Compound, Functional, Remark, Result
"Ge–GaAs0.875P0.125 heterointerface, (110) orientation, at the in-plane lattice constant of GaAs", HSE06 + spin-orbit coupling, this method failed a lab check: barrier for electrons, E_c(GaAs0.875P0.125) - E_c(Ge) 0.0578 eV
"Al0.75Ga0.25As0.9375Sb0.0625–GaAs0.875Sb0.125 heterointerface, (001) orientation, at the in-plane lattice constant of InP", HSE06 + spin-orbit coupling, -, E_c(GaAs0.875Sb0.125) - E_c(Al0.75Ga0.25As0.9375Sb0.0625) -0.528 eV; E_v(Al0.75Ga0.25As0.9375Sb0.0625) - E_v(GaAs0.875Sb0.125) -0.457 eV; theoretical band gap of Al0.75Ga0.25As0.9375Sb0.0625 1.55 eV; theoretical band gap of GaAs0.875Sb0.125 0.569 eV
"In0.25Ga0.75As–In0.375Al0.4375Ga0.1875As0.75P0.25 heterointerface, (001) orientation, at the in-plane lattice constant of In0.25Al0.75As", HSE06 + spin-orbit coupling, -, E_c(In0.375Al0.4375Ga0.1875As0.75P0.25) - E_c(In0.25Ga0.75As) 0.469 eV; E_v(In0.25Ga0.75As) - E_v(In0.375Al0.4375Ga0.1875As0.75P0.25) 0.340 eV; theoretical band gap of In0.25Ga0.75As 0.860 eV; theoretical band gap of In0.375Al0.4375Ga0.1875As0.75P0.25 1.67 eV
"MgS0.625Se0.125Te0.25–Zn0.0625Cd0.9375S heterointerface, (001) orientation, at the in-plane lattice constant of InP", HSE06 + spin-orbit coupling, -, E_c(Zn0.0625Cd0.9375S) - E_c(MgS0.625Se0.125Te0.25) -1.33 eV; E_v(MgS0.625Se0.125Te0.25) - E_v(Zn0.0625Cd0.9375S) 0.370 eV; theoretical band gap of MgS0.625Se0.125Te0.25 3.07 eV; theoretical band gap of Zn0.0625Cd0.9375S 2.10 eV